According to DFT (PBEsol), NaZrS2 [R-3m, rhombohedral] has a formation energy of -1.6 eV atom⁻¹.

According to BEEF-vdW, La6As3Bi2Sb [C2/m, monoclinic] (remark: doubtful: it includes the strain energy of another functional's geometry) has a formation energy of -1.2 eV atom⁻¹.

At the MACE-MPA-0 (machine-learned potential) level, Ba2LaRhO6 [Fm-3m, cubic] shows a formation energy of -2.4 eV atom⁻¹.

At the BEEF-vdW level, Mg2Y2Cu [Ibam, orthorhombic] (remark: doubtful: it includes the strain energy of another functional's geometry) shows a formation energy of -0.1 eV atom⁻¹.

At the r2SCAN+D3(BJ)-ATM level, InAlS3 [Cmc21, orthorhombic] shows a formation energy of -1.1 eV atom⁻¹.

At the DFT (PBEsol) level, Sc5ZrRh6 [Cmmm] shows a formation energy of -1.0 eV atom⁻¹.

At the DFT-LDA level, Ti6TaMoCu4 [I4/mmm, tetragonal] (remark: doubtful: it includes the strain energy of another functional's geometry) shows a formation energy of -0.1 eV atom⁻¹.

At the r2SCAN meta-GGA level, Y2Sc6AlGaN10 [C2] shows a formation energy of -1.8 eV atom⁻¹.

At the WC level, Ge2PN3 [P21] (remark: doubtful: it includes the strain energy of another functional's geometry) shows a formation energy of 0.3 eV atom⁻¹.

According to N12, Cu2SiSe2S [Cmc21] (remark: doubtful: it includes the strain energy of another functional's geometry) has a formation energy of -0.3 eV atom⁻¹.

At the DFT-LDA level, Tl2TeCl4IBr [I4, tetragonal] (remark: doubtful: it includes the strain energy of another functional's geometry) shows a formation energy of -0.8 eV atom⁻¹.

At the r2SCAN meta-GGA level, Cd2Hg3SeTe4 [C2] shows a formation energy of -0.4 eV atom⁻¹.